Calculated properties

r2SCAN+rVV10 gives the Th-Cu-Sn compound ThCuSn (P6₃/mmc) a ΔEf of -0.51 eV per atom.

Experimentally, ScAs (Fm-3m) has a formation enthalpy of -268 kJ/mol (298 K). r2SCAN+rVV10 gives B1 scandium arsenide a ΔEf of -1.61 eV per atom.

r2SCAN predicts that CoRu7 (P-6m2) has a ΔEf of 0.08 eV per atom.

r2SCAN gives AlTaO₄ (aluminum tantalate) (P2/c) a ΔEf of -3.20 eV per atom.